r2SCAN+U gives Rb2UPuO6 (Fm-3m) a mean Bader basin volume (Rb) of 22.3 Å³, a mean Bader basin volume (U) of 14.1 Å³, a mean Bader basin volume (Pu) of 16.2 Å³ and a mean Bader basin volume (O) of 14.7 Å³.

DFT-r2SCAN predicts that VMnPtGa (F-43m) has a mean Bader charge (V) of 0.85 e, a mean Bader charge (Mn) of 0.54 e, a mean Bader charge (Pt) of -1.60 e and a mean Bader charge (Ga) of 0.21 e.

r2SCAN+rVV10 predicts that C18H16O6 (P-1) has an electrons per atom (filled shells, C 2p) of 2.6, a band centre from the valence band top (filled shells, C 2p) of -5.51 eV, an electrons per atom (filled shells, H 1s) of 0.7, a band centre from the valence band top (filled shells, H 1s) of -5.67 eV, an electrons per atom (filled shells, O 2p) of 4.3 and a band centre from the valence band top (filled shells, O 2p) of -4.45 eV.

DFT-r2SCAN predicts that YZr2F11 (Ibam) has a density of 3.92 g/cm³.